crystal, space group, system, theory, remark, energy of substitution [eV]
CaIn2Bi2, "P63/mmc, No. 194", "Mg(Ca), 1 in 6", HSE06, doubtful: it includes the strain energy of another functional's geometry, 1.89
Sc5Al3N8, "P2/m, No. 10", "O(N) (site 2 of 4), 1 in 16", r2SCAN, -, -2.71
Mg2SiO4, "Cmc21, No. 36", "Cr(Mg) (4-fold site), 1 in 12", PBEsol, -, 3.36
VZn7, "Fm-3m, No. 225", "Hf(V), 1 in 4", LDA, doubtful: it includes the strain energy of another functional's geometry, -0.02
Cr23C6, "Fm-3m, No. 225", "Be(Cr) (12-fold site), 1 in 23", HSE06, -, -2.58
Au3TaSe4, "P-43m, No. 215", "Zr(Ta), 1 in 4", MACE-MPA-0 (machine-learned potential), -, -1.13
ZrTi5C6, "P4/mmm, No. 123", "N(C) (site 3 of 4), 1 in 24", r2SCAN, -, -2.62
CuSn2Sb3, "Cc, No. 9", "Ga(Sn) (site 2 of 2), 1 in 12", LDA, doubtful: it includes the strain energy of another functional's geometry, -0.33
CsH2I, "Pmmn, No. 59", "Te(I), 1 in 8", PBEsol, -, 2.80
Cu2GaAlTe4, "I-42m, No. 121", "Zn(Cu), 1 in 8", SCAN+rVV10, doubtful: it includes the strain energy of another functional's geometry, 0.04
Zr3Mo3N4, "R32, No. 155", "Ti(Zr), 1 in 12", r²SCAN+rVV10+SOC, doubtful: it includes the strain energy of another functional's geometry, -0.04
TaMoN, "P4/nmm, No. 129", "Lu(Ta), 1 in 8", SevenNet-0 (machine-learned potential), -, -0.97
Zn7S4Se3, "R3m, No. 160", "As(Se) (site 1 of 3), 1 in 9", HSE06, doubtful: it includes the strain energy of another functional's geometry, 2.43
MgZr3N, "Cmcm, No. 63", "Ti(Zr) (15-fold site), 1 in 18", PET-MAD-S 1.6 (machine-learned potential), -, 0.35
ZrTi2V3C6, "C2/m, No. 12", "Mo(Ti), 1 in 4", LDA, doubtful: it includes the strain energy of another functional's geometry, 1.76
Ti5Si3, P63/mcm, "Rh substituting for Ti (8-fold site), 1 in 20", PBEsol, -, 0.03